Simulation summary

SrSe (Fm-3m), under +2.4% shear between [001] and [110] | HSE06@PBE | calculated VBM–CBM gap: 2.96 eV [expt.: unstrained SrSe (NaCl type, Fm-3m): optical gap = 3.73 eV (300 K, absorption edge)]